First-principles data

## hydroxylated m-ZrO2(-111) with 4.5 bridging OH/nm², tricarbonyl(cycloheptatriene)molybdenum adsorbed, slab cell with a surface area of 1.33 nm²
ωB97M-V//r²SCAN+rVV10 results
remark: not checked against measurements; a lower, reacted state exists; includes a rearrangement of the surface
molecular adsorption energy (negative if bound): -1.17 eV

## clean Cu(100) surface, reaction C5H14NSi* → CH2* + C4H12NSi* at a full inhibitor layer of (dimethylamino)trimethylsilane (bound by SiMe3(NMe2) → SiC5H14N* + ½ H2; 2.0 per nm²), slab cell with a surface area of 1.01 nm²
r²SCAN+rVV10 results
remark: an unconfirmed saddle
Si-C distance at the transition state (a bond that the reaction breaks): 2.54 Å
lower bound on the transition state's imaginary frequency: 66 cm-1

## bare NiSi(010), in the setting Pnma, whose b is the shortest axis, reaction Hf(NEtMe)4 → C12H31HfN4* + H* (by C-H scission; Hf(NEtMe)4 = tetrakis(ethylmethylamido)hafnium), 2.26 nm² cell, gas at 10 Pa
transition-state theory on rev-vdW-DF2//r²SCAN+rVV10 results
remark: this method missed its lab check on sticking probabilities; the slab has a lower form; with estimated vibrations
Arrhenius activation energy of the reaction from the adsorbed state (250 °C): 0.97 eV
log10 of the rate constant of the reaction from the adsorbed state in s⁻¹ (250 °C): 3.8
log10 of the reverse rate constant in s⁻¹ (250 °C): 9.1
log10 of the reaction probability per collision (250 °C): 0.0

## amorphous HfO2 with 6.7 OH per nm², reaction O-H* + HfCl4 → O-HfCl3* + HCl at a full inhibitor layer of CF3C2H4SH (bound by CF3C2H4SH + OH* → C3H4SF3* + H2O; 3.3 per nm²), 1.19 nm² cell, gas at 10 Pa
transition-state theory on rev-vdW-DF2//r²SCAN+rVV10 results
remark: not checked against measurements; one patch of a glass that a learned potential made; the separated products may be too high; with estimated vibrations
Arrhenius activation energy of desorption of the gaseous product (250 °C): 0.27 eV
log10 of the rate constant of desorption of the gaseous product in s⁻¹ (250 °C): 11.7